Computed values

HfZrN₂ (Pmma), -3.6% (010) biaxial strain by DFT-r2SCAN → density of electronic states g(E) within roughly 0.2 eV on either side of the Fermi level 0.214 states/eV per atom, E_strain 61.83 meV atom⁻¹, average in-plane normal stress (+ tensile, − compressive) -24.33 GPa
ZrTiSe₄ (P4̄m2) by DFT (LDA) → density of electronic states g(E) within roughly 0.2 eV on either side of the Fermi level 0.150 states/eV per atom
zinc-blende GaBi by DFT-PBEsol → density of electronic states g(E) within roughly 0.2 eV on either side of the Fermi level 0.108 states/eV per atom
TaMoSe₄, ultrathin sheet, -1% in-plane uniaxial strain perpendicular to the shortest lattice vector by DFT (LDA) → density of electronic states g(E) within roughly 0.2 eV on either side of the Fermi level 0.619 states/eV per atom, E_strain 1.002 meV atom⁻¹, σ2D (uniaxial, tensile positive) -0.961 N/m
AgAuSn (I4/mmm), +1.5% uniaxial strain parallel to [110] by DFT-r2SCAN → density of electronic states g(E) within roughly 0.2 eV on either side of the Fermi level 0.328 states/eV per atom
Ni₂GeSi (Pmc2₁), -1.2% (001) biaxial strain by DFT-PBE → density of electronic states g(E) within roughly 0.2 eV on either side of the Fermi level 0.275 states/eV per atom
TaNb₄C₅ (R3̄m), 12 GPa by AM05 (remark: doubtful) → density of electronic states g(E) within roughly 0.2 eV on either side of the Fermi level 0.348 states/eV per atom
TaGe (F4̄3m) by DFT-PBE → density of electronic states g(E) within roughly 0.2 eV on either side of the Fermi level 0.825 states/eV per atom, average band velocity magnitude at EF 3.799 10⁵ m/s
HfVS₄, ultrathin sheet, -0.8% in-plane uniaxial strain perpendicular to the shortest lattice vector by DFT-PBE → density of electronic states g(E) within roughly 0.2 eV on either side of the Fermi level 0.494 states/eV per atom, spin polarization near the Fermi level 94.61 %, max. atomic spin moment ms 1.033 Bohr magnetons, E_strain 0.578 meV atom⁻¹, σ2D (uniaxial, tensile positive) -0.570 N/m
Zr2TaMoSi4 (Pmm2), on the lattice of Ti2TaMoSi4 by DFT-PBEsol → density of electronic states g(E) within roughly 0.2 eV on either side of the Fermi level 0.427 states/eV per atom
Al₄As₃ (R3̄m) by DFT-r2SCAN → density of electronic states g(E) within roughly 0.2 eV on either side of the Fermi level 0.234 states/eV per atom
TiCo (R-3m) by revTPSS → density of electronic states g(E) within roughly 0.2 eV on either side of the Fermi level 0.998 states/eV per atom, average band velocity magnitude at EF 3.792 10⁵ m/s
TiNbAlC (P3̄m1), +0.75% (0001) biaxial strain by DFT-PBEsol → density of electronic states g(E) within roughly 0.2 eV on either side of the Fermi level 0.315 states/eV per atom, E_strain 1.405 meV atom⁻¹, average in-plane normal stress (+ tensile, − compressive) 2.545 GPa
NiO, sheet by PW91 → density of electronic states g(E) within roughly 0.2 eV on either side of the Fermi level 0.659 states/eV per atom, spin polarization near the Fermi level -45.50 %, max. atomic spin moment ms 0.939 Bohr magnetons
ScB₃P₄ (R3m), 3 GPa by DFT-PBE → density of electronic states g(E) within roughly 0.2 eV on either side of the Fermi level 0.399 states/eV per atom
eta-AuSn₄ (Ccce), -0.75% (010) biaxial strain by DFT-r2SCAN → density of electronic states g(E) within roughly 0.2 eV on either side of the Fermi level 0.401 states/eV per atom, E_strain 0.887 meV atom⁻¹, average in-plane normal stress (+ tensile, − compressive) -0.775 GPa
Zr2PtCu (P4/mmm) by DFT-PBEsol → density of electronic states g(E) within roughly 0.2 eV on either side of the Fermi level 0.894 states/eV per atom, average band velocity magnitude at EF 3.759 10⁵ m/s
CaF2-type NiSi₂, +3% (110) biaxial strain by optB88-vdW → density of electronic states g(E) within roughly 0.2 eV on either side of the Fermi level 0.310 states/eV per atom, average band velocity magnitude at EF 6.597 10⁵ m/s
PtAu (P4/mmm), ε_biax = +1% in the (110) plane, all other strains zero by r²SCAN+rVV10 → density of electronic states g(E) within roughly 0.2 eV on either side of the Fermi level 0.731 states/eV per atom, average band velocity magnitude at EF 5.301 10⁵ m/s, E_strain 4.356 meV atom⁻¹, average in-plane normal stress (+ tensile, − compressive) 4.196 GPa
Pt₂GeSi (Pmma), +1% (001) biaxial strain by DFT-r2SCAN → density of electronic states g(E) within roughly 0.2 eV on either side of the Fermi level 0.173 states/eV per atom, average in-plane normal stress (+ tensile, − compressive) 2.697 GPa
Fe₂CoNi₅ (Pmmm) by WC → density of electronic states g(E) within roughly 0.2 eV on either side of the Fermi level 0.629 states/eV per atom, spin polarization near the Fermi level -54.51 %, max. atomic spin moment ms 2.746 Bohr magnetons
ReSSe, ultrathin sheet by DFT-PBE → density of electronic states g(E) within roughly 0.2 eV on either side of the Fermi level 0.708 states/eV per atom, mean 2D Young's modulus 83.19 N/m
PbSi₄CGe₄ (R3m), 4 GPa by DFT-PBE → density of electronic states g(E) within roughly 0.2 eV on either side of the Fermi level 0.232 states/eV per atom
Au₂GaBSi₂ (P6̄m2), constrained to the Cu₂GaBSi₂ lattice by DFT-PBEsol → density of electronic states g(E) within roughly 0.2 eV on either side of the Fermi level 0.262 states/eV per atom